When Rh(CH2CHCH2)2(CH2CHCH) dissociation into Rh(CH2CHCH2)2 and CH2CHCH on the Si-terminated (011) surface of MnP-type RhSi (lattice axes b < a < c) is calculated with harmonic transition-state theory on rev-vdW-DF2 (remark: this method missed its lab check on barriers; the saddle has no imaginary mode on a rigid slab; the barrier may be too low, as DFT didn't follow the whole path), the log10 of the forward rate coefficient in s⁻¹ at 200 °C is 5.5, the log10 of the forward rate coefficient in s⁻¹ at 300 °C is 6.9, the log10 of the forward rate coefficient in s⁻¹ at 400 °C is 7.9 and the lg(k_rev/s⁻¹) at 300 °C, site-normalised, unit coverages is 0.2.
We ran ωB97X-D3(BJ) on gaseous HNO3⁻ (doublet, much stretched, anion of: nitric acid) and found that its Hirshfeld charge q(N) is 0.05 e and its N Hirshfeld spin population is 0.29.
When a layer of Ti adatoms on the Si-terminated TiSi(210) surface (b < c < a setting) (slab area 0.97 × 10⁻¹⁴ cm² per cell) is calculated with r2SCAN+rVV10//rev-vdW-DF2 (remark: not checked against measurements; may include the slab's own magnetism), the integral formation energy per adsorbate at 16.4 nm⁻², Ti(s) reference is 0.27 eV.
We ran RPBE//rev-vdW-DF2 on TiCl4 adsorbed on Si-terminated C54-TiSi2(111) precovered with 8.8 Si per nm² (1.36 nm² cell) (remark: the same calculation in rev-vdW-DF2 missed its lab check on clean surfaces) and found that its adsorption energy (negative values indicate binding) is 0.35 eV and its E_ads − E_ads(clean surface), positive if weaker is -0.33 eV.
We ran r2SCAN+rVV10 on a Si atom (in a molecule with no bond to the surface; bonded to N and 3 C) of intact adsorbed trimethyl(pyrrolidino)silane on α-cristobalite SiO2(101) slab with single (Q3) silanols at a coverage of 4.9 nm⁻² (at a coverage of 0.61/nm²) and found that its length of the Si–N bond is 1.77 angstrom, its shortest Si–C bond length is 1.86 angstrom, its longest Si–C bond length is 1.87 angstrom and its vertical position with respect to the top non-H surface atom prior to adsorption is 2.2 angstrom.
We ran PBEsol on the 180° domain wall on (10-10) in wurtzite GaP (the zigzag inversion boundary IDB*, at +3% biaxial strain across the polar axis) (remark: not checked against measurements) and found that its domain-wall migration barrier per unit area is 432.4 mJ/m² and its difference in polarization between the domains on either side of the wall is 179.5 μC/cm².
We ran harmonic transition-state theory on optB88-vdW//rev-vdW-DF2 on the dissociation of adsorbed MoOCl3 into adsorbed MoOCl2 and Cl on Mo(110) (remark: the same calculation in rev-vdW-DF2 missed its lab check on barriers; it probably has a faster way to split) and found that its log10 of the forward rate coefficient in s⁻¹ at 200 °C is 10.5, its log10 of the forward rate coefficient in s⁻¹ at 300 °C is 10.9, its log10 of the forward rate coefficient in s⁻¹ at 400 °C is 11.1, its lg(k_rev/s⁻¹) at 300 °C, site-normalised, unit coverages is 7.3 and its log10 of the probability of reaction per surface impingement from the gas at 300 °C is 0.0.
When the dissociation of adsorbed CF3C(O)O into adsorbed CF2C(O)O and F on Ru(0001) is calculated with RPBE//rev-vdW-DF2 (remark: not checked against measurements), the ΔE_rxn (species adsorbed separately) is 0.21 eV.
When Pd on Rh's site at the antiphase boundary on (110) in RhAl (space group Pm-3m) (with a shift of 1/2[1-11], after sliding sideways from the ideal structure) is calculated with PBEsol on r2SCAN geometries (remark: not checked against measurements), the ΔE_seg (site adjacent to the fault plane, nearest position, negative = segregation favored) is -0.668 eV.
When a Ga atom (neighbours O at 1.80, 1.83 and 1.94 Å; H at 1.58 Å; nearest metal Zn at 2.93 Å; 1.58 Å from the defect) at an O vacancy holding two H (charge +2; as one H on metal and a hydroxyl; the missing O was bonded to 1 In, 1 Ga and 2 Zn; nearest metals Ga at 1.8 Å, Zn at 2.1 Å, In at 2.5 Å, Zn at 2.9 Å and Zn at 3.5 Å) in amorphous oxide with a metal composition of In:Ga:Zn = 4:2:3 is calculated with HSE06 on r2SCAN geometries (remark: such values missed their lab check; a learned potential made the glass), the ⁷¹Ga quadrupole coupling constant (C_Q) is 25.3 MHz and the quadrupolar asymmetry parameter ηQ is 0.34.
When the transition state of the gas-phase reaction Al(CH3CH(CH3)O)(CH3)2 + Si(CH3)(OSiH3)3 → Al(CH3)3 + Si(OSiH3)3(OCH(CH3)2) (singlet path; second reactant: a molecular model of a methyl; surface modeled: a low-k organosilicate) is calculated with ωB97X-D3(BJ) (remark: another of the model's groups binds in the highest saddle, which may lie too low), the imag. freq. (abs. value) is 71 cm⁻¹, the length of the additional Al-H bond between the two reactants is 1.91 angstrom, the Mayer bond index of the additional Al–H bond joining the two reactants is 0.17 and the overall charge on the first reactant's atoms by Hirshfeld (stockholder) partitioning is 0.13 e.
When the gas-phase dissociative ionization e⁻ + InH(NEt2) → InH + NEt2⁺ (rearranged) + 2 e⁻ is calculated with PBE0-D3(BJ)//ωB97X-D3(BJ) (remark: not checked against measurements), the 0 K thermochemical limit for the reaction is 6.20 eV.